Calculated properties

crystal & symmetry & case & functional & remark & result \\
\hline
TaW$_{2}$Ti$_{4}$Cu$_{2}$ & C2/m, no. 12 & lattice fixed to that of TaW$_{2}$Ti$_{4}$Mo$_{2}$ & DFT-HSE06 & - & electronic DOS in a window of about ±0.2 eV centered on the Fermi energy 0.806 states/eV per atom \\
InBiS$_{2}$ & R$\bar{3}$m, no. 166 & +0.8% (0001) biaxial strain & optPBE-vdW & - & electronic DOS in a window of about ±0.2 eV centered on the Fermi energy 0.155 states/eV per atom; Fermi-surface average of v$_{F}$ 10.38 10⁵ m/s; strain energy E$_{s}$ 0.970 meV atom⁻¹; average in-plane stress (tensile positive) 0.807 GPa \\
HfTi$_{3}$Si$_{2}$Ge$_{2}$ & Pm, no. 6 & +0.5% strain applied along the [001] axis & DFT-r2SCAN & - & electronic DOS in a window of about ±0.2 eV centered on the Fermi energy 0.285 states/eV per atom; strain energy E$_{s}$ 0.193 meV atom⁻¹; uniaxial normal stress (compression negative) 0.827 GPa \\
TaPd8 & I4/mmm & - & SCAN & - & electronic DOS in a window of about ±0.2 eV centered on the Fermi energy 0.749 states/eV per atom \\
Ti$_{2}$CuAl & Pmmm, no. 47 & +1.5% (001) biaxial strain & optB88-vdW & - & electronic DOS in a window of about ±0.2 eV centered on the Fermi energy 0.862 states/eV per atom; strain energy E$_{s}$ 4.629 meV atom⁻¹; average in-plane stress (tensile positive) 3.231 GPa \\
MnTiVTe$_{4}$ & Cm, no. 8 & - & N12 & not the ground state & electronic DOS in a window of about ±0.2 eV centered on the Fermi energy 0.962 states/eV per atom; spin polarization near the Fermi level 18.74 %; largest atomic spin magnetic moment 2.736 μ_B \\
In5Sn2 & C2/m & +1.5% uniaxial strain along [100] & DFT (LDA) & doubtful & electronic DOS in a window of about ±0.2 eV centered on the Fermi energy 0.457 states/eV per atom \\
Hf$_{2}$TaW$_{6}$ & C2/m, no. 12 & lattice fixed to that of Ti$_{2}$TaW$_{6}$ & DFT-PBEsol & - & electronic DOS in a window of about ±0.2 eV centered on the Fermi energy 0.678 states/eV per atom \\